First-principles data

Calculations on a (100)-oriented slab of MnAl (manganese aluminum) (about 8 Å thick (on the ordered crystal's own axes)) with PBEsol yield a work function of 4.7 eV.
With HSE06, we obtain for the orthorhombic NiW2B2 (010) surface [Immm] (4.5 Å film) (remark: doubtful) an electron affinity of 4.7 eV.